DFT results

| Crystal | Space group | Theory | Compression modulus [GPa] |
|---|---|---|---|
| ZnRh3Fe2 | P-3m1, No. 164 | r2SCAN | 214 |
| Bi4Ge3O12 | I-43d | PBEsol | 56 |